DFT results

crystal	space group	system	functional	work function [eV]
Mn2Fe5	P-1	(110) surface	r2SCAN	4.05